Relaxed structures from a DFT study of a Si vacancy near the interface of SiO2 on Si(111)

They can include metastable forms and reference structures, such as a clean host or a free molecule. Learned potentials proposed many of the starting structures, and made any amorphous part.

A periodic cell (H12O170Si363), relaxed in HSE06:
545
Lattice="11.5491 13.3358 0 -11.5491 13.3358 0 -0.2515 0.7446 30.4363" pbc="T T T"
Si -2.087 17.057 0.53
Si -2 3.633 0.557
Si -0.128 0.305 0.704
Si 1.955 3.477 0.746
Si -0.031 6.854 0.708
Si -1.991 10.317 0.652
Si -5.966 10.378 0.68
Si -3.936 13.604 0.653
Si 7.582 13.573 0.655
Si 1.937 16.891 0.746
Si -0.008 20.305 0.743
Si 3.736 20.318 0.734
Si -2.061 23.623 0.707
Si 1.804 23.655 0.733
Si -3.914 6.919 0.844
Si 3.618 7.174 0.832
Si 5.413 10.416 0.793
Si -7.765 13.759 0.803
Si -5.928 17.049 0.848
Si 5.762 17.089 0.764
H 0.993 9.806 0.882
Si -0.055 13.748 0.857
Si 3.777 13.945 0.928
Si -4.002 20.288 0.883
Si -3.971 9.227 1.335
Si -0.086 2.53 1.449
Si 7.459 9.244 1.418
Si -9.704 12.557 1.448
Si 7.649 15.832 1.38
Si -3.943 15.876 1.402
Si -0.158 16.007 1.412
Si -1.973 5.79 1.5
Si 1.873 5.751 1.48
Si -0.169 9.066 1.454
Si -7.824 9.201 1.507
Si -1.976 12.532 1.456
Si 9.515 12.506 1.487
Si -5.86 12.558 1.509
Si 5.626 12.612 1.523
Si 1.869 19.138 1.497
Si -1.994 19.226 1.474
Si -0.116 22.528 1.508
Si -5.977 19.295 1.617
Si 5.678 19.261 1.58
Si 3.91 16.086 1.717
Si -7.733 15.874 1.766
Si 3.548 9.395 1.871
Si 1.879 13.297 2.199
Si 2.138 11.238 3.171
Si -3.898 9.157 3.738
Si -0.066 2.476 3.824
Si -1.974 5.727 3.845
Si 1.895 5.736 3.85
Si -0.084 8.964 3.81
Si 7.627 9.164 3.804
Si -1.86 12.438 3.795
Si -9.671 12.497 3.818
Si 9.568 12.476 3.839
Si -3.862 15.765 3.781
Si 7.638 15.784 3.772
Si -0.1 15.931 3.769
Si -1.97 19.165 3.828
Si -7.754 9.163 3.854
Si -5.794 12.487 3.858
Si 5.711 12.486 3.871
Si -5.817 19.082 3.933
Si 1.881 19.144 3.854
Si 5.71 19.184 3.905
Si -0.058 22.489 3.853
Si 3.837 15.911 3.989
Si 3.963 8.976 4.089
Si -7.737 15.801 4.053
Si 1.846 14.713 4.274
Si 0.07 11.179 4.463
Si -3.92 4.659 4.596
Si -2.034 7.944 4.584
Si 1.9 7.952 4.645
Si -5.808 8.079 4.622
Si -7.741 11.387 4.627
Si -3.831 11.362 4.583
Si 7.645 11.374 4.625
Si -1.928 14.673 4.573
Si 9.56 14.699 4.609
Si -3.859 17.978 4.597
Si -0.061 18.091 4.645
Si -1.995 21.392 4.605
Si 1.873 21.375 4.612
Si -0.044 24.715 4.615
Si -0.042 4.669 4.653
Si 3.801 4.688 4.739
Si 3.904 11.228 4.698
Si -9.707 14.688 4.667
Si -5.774 14.687 4.671
Si 5.731 14.7 4.657
Si 3.801 18.108 4.726
Si 5.872 7.91 4.758
Si 1.86 14.596 6.75
Si -3.876 11.345 6.943
Si 0.004 11.311 6.852
Si -1.958 14.678 6.933
Si -3.903 4.687 6.954
Si -0.05 4.678 7
Si -5.819 8.045 6.977
Si -1.99 8.005 6.952
Si 1.867 7.976 6.988
Si 3.792 11.347 7.026
Si -7.752 11.369 6.986
Si 7.648 11.353 6.981
Si -9.699 14.681 7.021
Si -5.795 14.679 7.012
Si 5.736 14.688 6.998
Si 9.562 14.693 6.97
Si -3.883 18.017 6.959
Si -0.046 18.029 6.981
Si 3.793 18.044 7.04
Si -1.985 21.361 6.977
Si 1.872 21.362 6.965
Si -0.058 24.702 6.971
Si 3.799 4.686 7.062
Si 5.766 8.004 7.079
Si -1.939 10.24 7.702
Si -0.037 13.53 7.67
Si -3.87 13.559 7.749
Si 3.779 13.587 7.728
Si 1.868 16.837 7.659
Si -1.967 16.9 7.737
Si 1.862 23.582 7.747
Si -0.08 0.238 7.788
Si -1.987 3.578 7.752
Si 1.864 3.57 7.798
Si -3.911 6.909 7.761
Si -0.065 6.901 7.771
Si 3.805 6.908 7.8
Si 1.868 10.203 7.751
Si 5.734 10.248 7.791
Si -5.812 10.264 7.756
Si -7.747 13.588 7.783
Si 7.652 13.57 7.77
Si -5.798 16.909 7.764
Si 5.733 16.917 7.756
Si -3.871 20.222 7.82
Si -0.047 20.256 7.758
Si 3.799 20.273 7.77
Si -1.973 23.584 7.769
Si 1.87 16.874 10.038
Si -1.986 3.585 10.101
Si 1.865 3.575 10.141
Si -3.91 6.915 10.125
Si -0.05 6.91 10.125
Si 3.799 6.906 10.138
Si -1.956 10.247 10.082
Si 1.85 10.216 10.102
Si 5.728 10.249 10.141
Si -5.819 10.258 10.112
Si -7.753 13.586 10.147
Si -3.89 13.56 10.099
Si -0.057 13.55 10.056
Si 3.78 13.59 10.106
Si 7.642 13.566 10.118
Si -5.797 16.912 10.106
Si -1.972 16.911 10.085
Si 5.744 16.915 10.097
Si -0.04 20.254 10.113
Si 3.799 20.256 10.11
Si -1.975 23.585 10.133
Si 1.85 23.569 10.1
Si -0.086 26.904 10.143
Si -3.888 20.236 10.171
Si -0.059 15.78 10.836
Si -0.077 2.468 10.889
Si -1.975 5.81 10.887
Si 1.877 5.796 10.921
Si -7.759 9.145 10.864
Si -0.069 9.12 10.938
Si 3.788 9.135 10.881
Si -3.884 9.152 10.885
Si -9.695 12.448 10.879
Si 1.858 12.438 10.857
Si -5.817 12.472 10.917
Si -1.982 12.459 10.909
Si 5.712 12.475 10.912
Si -7.73 15.834 10.888
Si -3.878 15.78 10.874
Si 3.811 15.83 10.862
Si 7.659 15.787 10.884
Si -5.833 19.119 10.92
Si -1.948 19.132 10.896
Si 1.884 19.106 10.857
Si 5.709 19.127 10.899
Si -3.89 22.477 10.924
Si -0.065 22.462 10.94
Si 9.54 12.463 10.958
Si -0.075 2.472 13.23
Si -1.96 5.818 13.232
Si 3.774 9.137 13.219
Si -9.711 12.431 13.223
Si 1.841 12.428 13.205
Si -3.872 15.78 13.221
Si -0.063 15.796 13.186
Si 7.67 15.783 13.231
Si -7.721 15.864 13.232
Si 3.825 15.862 13.212
Si -1.945 19.145 13.238
Si 1.89 19.119 13.229
Si 3.777 22.477 13.2
Si 1.887 5.8 13.28
Si -0.089 9.115 13.316
Si -3.89 9.155 13.25
Si -5.829 12.476 13.281
Si -2.022 12.471 13.292
Si 5.707 12.478 13.282
Si 9.511 12.472 13.33
Si -5.848 19.113 13.275
Si 5.699 19.117 13.257
Si -3.896 22.486 13.282
Si -0.087 22.453 13.315
Si -9.652 14.694 13.834
Si 1.9 14.688 13.82
Si -5.836 8.033 13.923
Si 5.708 8.027 13.948
Si -3.87 18.012 13.928
Si 7.671 18.017 13.93
Si -0.047 4.689 14.022
Si -7.768 11.347 14.005
Si 3.775 11.345 14.015
Si -0.106 11.357 14.048
Si -5.819 14.726 14.012
Si 5.723 14.727 14.012
Si -0.031 18.009 14.002
Si 1.882 21.344 14.016
Si -2.027 8.001 14.128
Si 1.877 8.021 14.052
Si -1.956 14.704 14.084
Si 9.58 14.708 14.115
Si -2.021 21.332 14.132
Si -0.111 24.693 14.065
Si -3.939 11.344 14.153
Si 7.593 11.345 14.172
Si -7.768 18.049 14.186
Si 3.78 18.048 14.161
Si -9.616 14.672 16.116
Si 1.933 14.669 16.102
Si -5.85 8.032 16.24
Si -3.855 17.983 16.241
Si 7.692 17.985 16.243
Si 5.697 8.029 16.265
Si -7.808 11.336 16.348
Si -0.018 4.703 16.367
Si 1.883 8.028 16.406
Si 3.736 11.335 16.363
Si -0.175 11.354 16.406
Si -5.829 14.741 16.355
Si 5.717 14.74 16.358
Si -0.007 18.028 16.351
Si 1.886 21.358 16.371
Si -0.181 24.688 16.424
Si -2.072 7.939 16.526
Si -1.934 14.733 16.478
Si 9.607 14.733 16.508
Si -2.064 21.272 16.528
Si -3.998 11.323 16.574
Si 7.539 11.325 16.592
Si -7.772 18.062 16.631
Si 3.773 18.062 16.607
Si -7.744 13.574 17.016
Si 0.076 13.613 17.043
Si 3.8 13.577 17.018
Si 1.819 3.443 17.143
Si 1.763 10.269 17.089
Si -11.474 13.614 17.058
Si -3.929 13.633 17.14
Si 1.826 16.77 17.139
Si 5.798 16.973 17.148
Si -0.024 20.246 17.147
Si 1.769 23.599 17.065
Si -1.932 3.672 17.229
Si -4.102 6.781 17.15
Si -0.036 6.918 17.169
Si -5.988 10.147 17.247
Si 7.61 13.633 17.169
Si -5.743 16.971 17.159
Si -1.926 17.005 17.214
Si -4.091 20.114 17.155
Si 3.858 7.047 17.312
Si 5.555 10.146 17.269
Si -2.061 10.163 17.296
Si 3.858 20.383 17.282
Si -2.075 23.494 17.31
H -7.799 13.604 18.496
H 3.735 13.621 18.497
O -10.993 13.787 18.636
O 0.552 13.782 18.622
O 1.523 2.991 18.719
O -4.655 6.463 18.696
O 1.633 10.31 18.719
O 1.547 16.307 18.715
O -4.626 19.792 18.706
O 1.666 23.63 18.696
O 7.418 13.843 18.793
O -4.111 13.851 18.763
O -5.405 17.211 18.767
O 6.119 17.215 18.758
O -1.827 3.913 18.866
O 4.142 7.444 18.914
O -6.298 9.845 18.861
O 5.244 9.847 18.883
O -2.014 9.976 18.946
O -1.815 17.245 18.851
O 4.137 20.782 18.884
O -2.064 23.301 18.959
Si 0.163 6.824 19.502
Si -10.35 14.967 19.54
Si 1.197 14.953 19.536
Si 0.18 20.156 19.478
Si 6.545 18.509 19.645
Si -4.973 18.502 19.655
Si -7.005 8.727 19.83
H 1.205 5.847 19.891
Si 4.536 8.733 19.856
H 1.217 19.178 19.876
O -1.299 6.273 20.034
O -1.288 19.614 20.003
O 0.597 8.289 20.105
Si 1.605 9.569 20.145
O -3.595 11.679 20.101
Si -3.528 13.285 20.14
O 0.609 21.623 20.076
Si 1.623 22.897 20.123
Si -2.037 4.826 20.198
O 7.947 11.689 20.154
Si 8.003 13.296 20.178
Si -2.01 18.161 20.184
O -2.01 13.775 20.327
O -9.005 14.447 20.266
O 2.52 14.407 20.284
O -3.629 4.913 20.448
Si -2.656 10.395 20.368
O 9.517 13.802 20.358
Si -2.675 23.727 20.394
O 3.134 9.202 20.51
O -3.599 18.239 20.46
O 3.149 22.53 20.5
O 0.121 1.904 20.705
O 0.115 15.237 20.693
O -6.208 18.706 20.694
O 5.303 18.703 20.68
O -3.562 9.248 21.044
O -6.013 8.494 21.111
O 5.52 8.508 21.146
O -3.577 22.59 21.096
O 1.104 10.653 21.222
O 1.117 23.986 21.191
O -1.504 10.737 21.425
O -4.362 13.843 21.367
O 7.165 13.859 21.403
Si -0.923 14.233 21.418
Si 10.636 14.233 21.43
O -1.492 24.053 21.419
O -1.432 4.155 21.515
O -1.367 17.506 21.491
O 4.721 14.722 21.589
O -6.79 14.755 21.561
Si -8.387 14.821 21.702
Si 3.124 14.796 21.723
O -0.163 12.915 21.949
O -0.152 26.236 21.92
Si -4.839 9.158 22.034
Si -0.127 11.303 22.02
Si -0.113 24.626 21.997
Si 6.692 9.16 22.082
O -8.844 16.314 22.137
O 2.672 16.301 22.126
Si -6.356 18.834 22.301
Si 5.175 18.845 22.29
Si -5.513 14.235 22.384
Si 6 14.222 22.419
O 1.397 6.859 22.615
O -5.252 10.616 22.602
O -1.567 15.128 22.61
O 10.028 15.116 22.649
O 1.397 20.247 22.583
O -4.921 6.08 22.682
O 6.285 10.616 22.659
O -4.925 19.416 22.741
O 3.942 6.433 22.765
O -8.914 13.795 22.845
Si -1.141 16.685 22.848
O 3.935 19.789 22.767
Si -1.128 3.35 22.864
O 2.584 13.795 22.886
H 0.627 7.283 22.993
H 0.627 20.672 22.958
O -6.435 17.431 23.097
O 5.09 17.448 23.1
O 0.411 3.46 23.239
O -5.95 12.986 23.276
O 5.577 12.97 23.312
O 0.386 16.729 23.285
O -4.44 8.395 23.426
O 6.551 15.343 23.425
O -4.929 15.352 23.377
Si 1.972 3.406 23.523
Si 1.956 16.739 23.518
O -4.477 21.732 23.479
O 0.023 24.173 23.526
Si 2.559 6.356 23.624
O -0.003 10.857 23.553
Si 2.536 19.714 23.604
Si -5.514 11.57 23.873
Si 6.016 11.565 23.93
Si -4.527 6.891 24.005
O 2.386 18.178 24.031
O -1.881 4.009 24.114
O 2.432 4.823 24.08
O -1.918 17.379 24.061
Si -4.563 20.232 24.072
Si -5.555 16.599 24.163
Si 5.961 16.624 24.179
Si -9.299 14.056 24.404
Si 2.253 14.085 24.455
O -3.134 6.326 24.634
O -10.814 13.607 24.674
O -9.23 15.645 24.656
O 2.36 15.676 24.665
O -3.166 19.668 24.692
O -6.746 11.073 24.783
O 0.742 13.664 24.796
O 7.207 17.402 24.817
O 4.793 11.069 24.852
O -4.224 11.747 24.851
O 7.284 11.749 24.93
H 9.838 13.119 24.874
O -4.346 17.388 24.861
O 2.404 7.162 25.03
Si 0.706 10.606 24.968
O 2.276 10.943 24.962
H -1.698 13.2 25.017
O 2.348 20.49 25.025
Si 0.706 23.925 24.954
O 2.285 24.223 24.961
Si -2.916 4.76 25.065
Si -2.917 18.096 25.076
O -5.793 19.998 25.128
O 5.795 19.976 25.053
O 0.609 9.039 25.291
O -8.259 13.262 25.348
O 0.562 22.365 25.291
O 3.314 13.293 25.377
O -6.534 16.139 25.36
O 5.006 16.236 25.422
Si -8.014 11.679 25.576
Si 3.523 11.707 25.616
Si -0.46 26.408 25.626
Si -0.437 13.09 25.747
O -0.025 24.887 26.023
Si 1.49 7.955 26.099
O -0.018 11.547 26.06
Si 1.442 21.284 26.101
Si -4.026 11.962 26.446
Si 7.5 12.04 26.51
O -2.451 4.647 26.609
O -2.373 17.954 26.594
Si 5.721 19.651 26.641
Si -5.86 19.594 26.705
O 7.527 13.621 26.825
O 0.35 7.147 26.943
O -2.618 11.296 26.892
O 8.903 11.361 26.946
O -4.073 13.522 26.855
Si -6.513 16.553 26.921
O 10.945 13.965 26.953
Si 5.106 16.644 26.981
O -5.845 18.02 27.03
O 0.309 20.497 26.977
O -0.553 13.898 27.136
O 5.819 18.098 27.057
O -4.55 7.115 27.168
O 2.475 8.603 27.206
O -5.194 11.217 27.242
O -7.789 11.467 27.166
O 3.717 11.498 27.211
O -4.499 20.242 27.233
O 2.44 21.94 27.196
O 4.338 20.164 27.259
O 4.371 6.816 27.436
O 6.326 11.427 27.414
O -7.975 16.617 27.571
O -5.692 15.436 27.737
O -3.139 15.769 27.737
O 3.685 16.719 27.711
O -0.602 3.153 27.796
O -0.907 9.383 27.818
O 5.936 15.518 27.769
O -0.959 22.739 27.804
Si -2.106 3.731 27.9
O 4.917 9.283 27.931
O 1.592 15.233 27.852
O 8.5 15.777 27.869
Si -2.168 17.027 27.909
O -2.099 7.073 28.012
Si -6.545 10.847 28
Si -4.288 14.687 27.951
Si 7.312 14.723 27.983
O -10.003 15.066 27.979
O -0.682 16.411 28.002
Si 3.729 21.433 28.029
Si -0.054 1.65 28.057
Si -0.652 7.784 28.052
Si 3.769 8.165 28.072
O -6.699 9.247 28.059
Si -2.224 10.294 28.096
Si 4.964 10.889 28.052
Si -0.662 21.16 28.099
O -3.534 22.57 28.129
Si -2.297 23.615 28.089
Si 0.04 14.972 28.169
O -2.091 20.411 28.166
Si -3.576 7.661 28.291
O -3.463 9.269 28.294
Si -3.601 20.97 28.314
Si -8.88 15.955 28.716
Si 2.667 16.037 28.744
O -2.279 4.471 29.334
O -2.454 17.797 29.31
O -2.059 11.153 29.449
O -0.51 1.086 29.499
O -0.034 7.537 29.515
O -6.473 11.394 29.507
O -4.217 14.111 29.455
O 7.306 14.069 29.457
O 3.358 21.017 29.531
O -2.184 24.383 29.5
O 1.985 3.811 29.596
O 3.38 7.979 29.62
O 4.878 11.273 29.609
O -8.029 14.924 29.638
O 1.951 17.232 29.593
O 0.012 21.014 29.552
O -4.22 7.233 29.69
O -0.099 14.368 29.664
O 3.34 14.931 29.733
H 5.366 17.848 29.722
O -4.306 20.675 29.717
H 1.569 24.354 29.679
H -6.326 17.777 29.802
